First-principles data

Cs$_{3}$SeO$_{4}$H (P$\bar{4}$3m, cubic)
functional: r2SCAN+D4
formation energy: -1.27 eV/atom